Calculated properties

Compound; Case; Functional; Remark; Fermi level above the conduction band edge (undoped host with as many electrons in rigid bands) [eV]; Density of states at the Fermi level (undoped host with as many electrons in rigid bands) [per eV per cm³]
AlAs:Te (F-43m, N_Te = 3.4×10²⁰ cm⁻³, 1.56% of As sites); periodic dopants in the neutral charge state, lattice vectors of the r2SCAN-relaxed undoped host, spin-orbit effects omitted; TASK on r2SCAN geometries; not checked against measurements; 0.231; 2.4e+21
AlSb:Te (F-43m, N_Te = 5.4×10²⁰ cm⁻³, 3.12% of Sb sites); ordered neutral dopants, r2SCAN+rVV10 lattice parameters of the pristine host, spin-orbit coupling neglected; HSE06 on r2SCAN geometries; not checked against measurements; 0.184; 4.6e+21
hexagonal wurtzite CdSe (P6₃mc) containing 2.4×10²⁰ In per cm³ on Cd sites, 1.39% of them; ordered neutral dopants, r2SCAN+rVV10 lattice parameters of the pristine host, spin-orbit coupling neglected; LAK on r2SCAN geometries; not checked against measurements; 0.740; 6.9e+20
ZnO (hexagonal, P63mc) with 6.25% P occupancy on the Zn site (2.6×10²¹ cm⁻³); neutral-dopant supercell, cell held at the pristine r2SCAN lattice, mirror-only site symmetry, spin-orbit coupling omitted; HSE06 on r2SCAN geometries; not checked against measurements; 1.760; 3.1e+21